We ran r²SCAN on HSE06 geometries on Na replacing Al (Na(Al)) in w-aluminum nitride (charge +1, spin 3/2, about C3v symmetry, nucleus: N with 4 Al at 1.87 to 1.90 Å, 2.85 Å from the atom with the most spin, mean of 6 alike) (remark: in a test radical the isotropic part was over 25% off the all-electron value) and found that its isotropic part of the nitrogen-14 hyperfine tensor is 1.37 MHz and its nitrogen-14 anisotropic hyperfine parameter (A∥ − a)/2 is 0.99 MHz.
When interstitial Rh in wurtzite GaN (P63mc) (charge 0, spin 1/2, about C1 symmetry, nucleus: N with 4 Ga at 1.91 to 2.12 Å and 1 Rh at 2.29 Å, 2.29 Å from the atom with the most spin) is calculated with PBEsol on HSE06 geometries, the isotropic part of the nitrogen-14 hyperfine tensor is 10.7 MHz, the nitrogen-14 anisotropic hyperfine parameter (A∥ − a)/2 is 3.61 MHz, the ¹⁴N NQCC is 0.97 MHz and the net unpaired spin inside the atomic Voronoi polyhedron is 0.073 electrons.
When a N-on-B antisite defect next to a B-on-N antisite defect (N(B)–B(N)) in hexagonal boron nitride (at the measured lattice, charge +1, spin 1/2, about Cs symmetry, nucleus: N with 1 N at 1.34 Å and 2 B at 1.38 to 1.55 Å, part of the defect, 1.34 Å from the atom with the most spin) is calculated with r²SCAN on HSE06 geometries (remark: in a test radical the isotropic part was over 25% off the all-electron value), the isotropic part of the nitrogen-14 hyperfine tensor is 17.1 MHz and the nitrogen-14 anisotropic hyperfine parameter (A∥ − a)/2 is 16.2 MHz.
We ran r²SCAN on HSE06 geometries on Hg replacing Si (Hg(Si)) in β-silicon nitride (charge -1, spin 1/2, about Cs symmetry, nucleus: N with 2 Si at 1.65 to 1.66 Å and 1 Hg at 2.07 Å, 3.39 Å from the atom with the most spin, mean of 2 alike) (remark: in a test radical the isotropic part was over 25% off the all-electron value) and found that its isotropic part of the nitrogen-14 hyperfine tensor is 3.83 MHz and its nitrogen-14 anisotropic hyperfine parameter (A∥ − a)/2 is 3.74 MHz.